Computed values

Task: estimate the HSE06 result for Mn4BC in P4/mbm, No. 127.
Answer: mean atomic volume 8.2 Å^3/atom

Task: estimate the r²SCAN+D3(BJ) result for Mg2Al2Se5 in P-3m1, No. 164 (at 3 GPa).
Answer: mean atomic volume 21.6 Å^3/atom